{"formula": "Li2PtGa", "sg": "F-43m", "xc": "PBEsol", "remark": "not checked against measurements", "ρ₀ × λ, isotropic constant electron mean free path [×10⁻¹⁶ Ω m²]": 8.53}
{"formula": "perovskite-phase LaAlO3", "case": "(111) film at -2% biaxial strain, space group C2/m, pseudocubic axes a ≤ b ≤ c, single domain at 0 K and fixed strain", "xc": "LDA", "remark": "not checked against measurements", "large-signal out-of-plane permittivity over ±1 MV/cm": 24.2, "change in out-of-plane polarization from 0 to 1 MV/cm [μC/cm²]": 2.05, "out-of-plane energy storage density at 1 MV/cm [J/cm³]": 1.03}